K3CuO2 (Ibam); revM11; computed electronic band gap: 7.92 eV
Sc3 Sn1 Te2 (Immm, orthorhombic); rev-vdW-DF2; cell volume per atom: 25.5 Å³ per atom
As1 N1 V2 (P6<sub>3</sub>/mmc, hexagonal); DFT-PBEsol; cell volume per atom: 11.4 Å³ per atom
C1 Hf1 N3 Zr3 (Pm-3m, cubic); HSE03; cell volume per atom: 12.1 Å³ per atom
Nb4GeC2Sb (P-6m2); DFT-r2SCAN; average DOS within approximately ±0.2 eV of the Fermi level: 0.501 states/eV per atom
Al1 C1 Co2 Fe1 (P4/mmm, tetragonal), (100)-plane biaxial strain: -2%; DFT-PBEsol; min. optical phonon freq. at Γ (imag. as negative): 177.1 1/cm
H3 In1 (Immm, orthorhombic); rev-vdW-DF2; heat of formation: 0.42 eV per atom
Cu4 Mg1 Y1 (F-43m, cubic); DFT-r2SCAN; cell volume per atom: 15.3 Å³ per atom
Ca2HfZrN4 (P2/m); DFT (LDA); computed electronic band gap: 0.29 eV
Ta4NbMo7 (I4/mmm); BEEF-vdW; heat of formation: -0.17 eV per atom
Mn1 Pt5 (P4/mmm, tetragonal); DFT-PBEsol (remark: not the ground state; without LO-TO splitting); highest Γ-point phonon frequency: 257 1/cm
Bi1 Pb2 Sr1 (P4/mmm, tetragonal), (110)-plane biaxial strain: +1.6%; vdW-DF-C09 (remark: doubtful: the differences between the cells may be largely numerical noise or rounding); min. optical phonon freq. at Γ (imag. as negative): 41.38 1/cm
Al (Cmcm, orthorhombic); optB88-vdW; average DOS within approximately ±0.2 eV of the Fermi level: 0.400 states/eV per atom; ⟨v<sub>F</sub>⟩: 12.42 10⁵ m/s
ordered HfAuIn<sub>0.25</sub>Ga<sub>0.75</sub> (P-43m, cubic); DFT-r2SCAN; cell volume per atom: 20.6 Å³ per atom
Al6 As4 In1 Sb3 (C2/m, monoclinic), at 4 gigapascals; DFT-HSE06; average DOS within approximately ±0.4 eV of the Fermi level: 0.273 states/eV per atom
KRbRuS2Cl4 (I-4m2); DFT-r2SCAN (remark: doubtful); ε<sub>∞</sub> (isotropic average): 6.041; direction-averaged n(0): 2.458